According to revTPSS, O in R-3m (1.5 GPa) has a largest spin moment on one atom of 0.803 μB and a median energy of the optical transitions of 14.74 eV.
At the LDA+U level, MnRhCl6 in C2 (spins parallel) shows a largest spin moment on one atom of 3.918 μB.